First-principles data

r2SCAN+rVV10 predicts that monoclinic Cu₂CdSnTe₂S₂ (space group C2, monoclinic) has a theoretical density of 5.62 g/cm^3, a decomposition energy (negative if stable) of 38 meV per atom and an atomisation energy per atom of 3.37 eV per atom. r2SCAN predicts that tetragonal intermetallic Pd₁₅PtCd₄ (space group P4/mmm, tetragonal) has a theoretical density of 11.85 g/cm^3, a decomposition energy (negative if stable) of 16 meV per atom, an atomisation energy per atom of 3.79 eV per atom and a N(EF) of 1.10 per eV per atom. r2SCAN gives MnGe (space group P213) a theoretical density of 7.38 g/cm^3, a decomposition energy (negative if stable) of 88 meV per atom, an atomisation energy per atom of 3.62 eV per atom and a N(EF) of 0.42 per eV per atom. r2SCAN+rVV10 predicts that orthorhombic actinium manganese oxide Ac₂MnO₅ (space group Pnma, orthorhombic) has a theoretical density of 9.16 g/cm^3, a decomposition energy (negative if stable) of 7 meV per atom and an atomisation energy per atom of 6.38 eV per atom. r2SCAN gives wolframite-type magnesium molybdate (space group P2/c, monoclinic) a theoretical density of 4.69 g/cm^3, a decomposition energy (negative if stable) of 6 meV per atom and an atomisation energy per atom of 5.60 eV per atom. r2SCAN+U predicts that tetragonal gallium vanadium oxide Ga₂VO₄ (space group P4₁22, tetragonal) has a theoretical density of 5.79 g/cm^3 and a decomposition energy (negative if stable) of 35 meV per atom. r2SCAN+U gives V7O13 (space group P-1) a theoretical density of 4.66 g/cm^3, a decomposition energy (negative if stable) of 1 meV per atom and a N(EF) of 0.08 per eV per atom. r2SCAN gives wadeite-type K₂HfSi₃O₉ a theoretical density of 3.82 g/cm^3, a decomposition energy (negative if stable) of -11 meV per atom and an atomisation energy per atom of 6.25 eV per atom. r2SCAN predicts that tetragonal zirconium niobium hydride ZrNbH₄ (space group P4/mmm, tetragonal) has a theoretical density of 6.13 g/cm^3, a decomposition energy (negative if stable) of 11 meV per atom, an atomisation energy per atom of 4.02 eV per atom and a N(EF) of 0.35 per eV per atom. r2SCAN predicts that tetragonal lithium bismuth fluoride LiBiF₄ (space group I4₁/a, tetragonal) has a theoretical density of 6.22 g/cm^3, a decomposition energy (negative if stable) of -1 meV per atom and an atomisation energy per atom of 4.03 eV per atom. r2SCAN gives MnGa4 (space group Pnnm) a theoretical density of 6.09 g/cm^3, a decomposition energy (negative if stable) of 109 meV per atom, an atomisation energy per atom of 2.95 eV per atom and a N(EF) of 0.27 per eV per atom. r2SCAN predicts that orthorhombic hafnium indium nitride Hf₃InN (space group Cmcm, orthorhombic) has a theoretical density of 12.47 g/cm^3, a decomposition energy (negative if stable) of -32 meV per atom, an atomisation energy per atom of 6.22 eV per atom and a N(EF) of 0.41 per eV per atom. r2SCAN predicts that Ba3Br4Cl2 (space group P1) has a theoretical density of 4.55 g/cm^3, a decomposition energy (negative if stable) of 3 meV per atom and an atomisation energy per atom of 4.26 eV per atom. r2SCAN gives tetragonal scandium niobate (space group I4₁/a, tetragonal) a theoretical density of 5.11 g/cm^3, a decomposition energy (negative if stable) of 30 meV per atom and an atomisation energy per atom of 6.97 eV per atom. r2SCAN predicts that orthorhombic manganese gallium boride Mn₅Ga₂B₂ (space group Cmce, orthorhombic) has a theoretical density of 7.00 g/cm^3, a decomposition energy (negative if stable) of 91 meV per atom, an atomisation energy per atom of 4.03 eV per atom and a N(EF) of 0.32 per eV per atom. r2SCAN predicts that tetragonal Cu₃SbSe₄ (space group I-42m, tetragonal) has a theoretical density of 5.75 g/cm^3, a decomposition energy (negative if stable) of -7 meV per atom and a N(EF) of 0.25 per eV per atom. Measurements on it find a density of 6 g/cm³ (298 K, pycnometric).